Calculated properties

We ran r²SCAN on a Zn atom (bonded to 4 O; 3.82 Å from the defect) at interstitial H (charge -1; as H on metal; nearest metals In at 1.8 Å, Ga at 3.0 Å, Ga at 3.0 Å, In at 3.0 Å and Zn at 3.1 Å) in low-density amorphous InGaZnO₄ (4.75 g/cm³) (remark: such values missed their lab check; a learned potential made the glass; usually not the lowest form at this charge; the sign means little, as η is near 1) and found that its quadrupole coupling C_Q of ⁶⁷Zn is 24.7 MHz and its field-gradient asymmetry η is 0.92.